elementary step SiBr$_2$* → SiBr* + Br* on the Si-terminated (210) surface of HfSi (cell with b < c < a) by harmonic transition-state theory on RPBE//rev-vdW-DF2 => log10 of the forward rate constant in s⁻¹ (200 °C) 11.6, log10 of the forward rate constant in s⁻¹ (300 °C) 11.8, log10 of the forward rate constant in s⁻¹ (400 °C) 11.9, log10 of the backward rate constant in s⁻¹ (300 °C, per site at unit coverages) 8.8, log10 of the reaction probability per collision from the gas (300 °C) 0.0
ionization of [Sn(C$_2$O$_4$)(OH)$_2$(H$_2$O)$_2$] in water to its conjugate base [Sn(C$_2$O$_4$)(OH)$_3$(H$_2$O)]⁻ and H⁺, ligand, in any protonation state: oxalate by r2SCAN-D4/SMD//B3LYP-D4 with no outer waters and a literature proton hydration energy (remark: the same calculation in ωB97M-V/SMD missed its lab check; the method's mean absolute error on like measurements is 4.0 log units) => pKa at 25 °C -0.5
wurtzite AlN, Sc-Si pair (Sc$_{Al}$–Si$_{Al}$), charge +1, C1 symmetry by PBEsol at r2SCAN's lattice => mean distance from Si to 4 N neighbours (for the defect's Si) 1.773 Å
amorphous In-Ga-Zn-O (In:Ga:Zn = 1:4:1), Ga atom (bonded to 5 O; 2.84 Å from the defect) at an O vacancy holding one H (charge +1; as H on metal; the missing O was bonded to 1 In, 1 Ga and 1 Zn; nearest metals Ga at 2.1 Å, Zn at 2.1 Å, In at 2.7 Å, Ga at 2.7 Å and Zn at 3.1 Å) by HSE06 on r2SCAN geometries (remark: such values missed their lab check; a learned potential made the glass; the sign means little, as η is near 1) => quadrupole coupling C_Q of ⁷¹Ga -10.3 MHz
polar orthorhombic (Pca21) Hf0.5Zr0.5O2 with Sc on 12.5% of the cation sites and compensating vacancies on 3.12% of the O sites, clamped to the polar phase's (001) plane at +2% biaxial strain, in its own lowest orientation, one quasi-random Hf14Zr14Sc4O62 cell by r2SCAN+rVV10 => effective coordination number of Sc 6.0, mean bond length of Sc 2.139 Å, effective coordination number of Hf 6.6, mean bond length of Hf 2.134 Å, effective coordination number of Zr 6.4, mean bond length of Zr 2.143 Å
clean InN(11-20), reaction Ga(CH3)3(g) → Ga(CH3)2* + CH3* (dissociative adsorption; Ga(CH3)2 goes to the N atom and CH3 to the In atom) at two bonded surface atoms (bare In and bare N), 1.40 nm² cell by r2SCAN+rVV10 => length of the new Ga-N bond in the product 1.88 Å, length of the new C-In bond in the product 2.17 Å
originally unterminated anatase TiO$_2$(001) in which 7.0 oxygen atoms per nm² have each been exchanged for 2 bromine, 1.28 nm² cell by r2SCAN+rVV10 (remark: a rebuilt layer, which a real surface needn't reach; the starting surface has a lower form) => mean Bader charge (added Br bonded to 1 Ti) -0.47 e, mean Br-Ti bond length (added Br bonded to 1 Ti) 2.356 Å
near-interface N vacancy with incorporated H in the Si$_3$N$_4$/Si(001) stack, 3.7 Å into the amorphous Si3N4 from interface 1 by HSE06 hybrid DFT (remark: one site in one model; shallow levels aren't counted) => stable charge across the gap of Si 0.00 e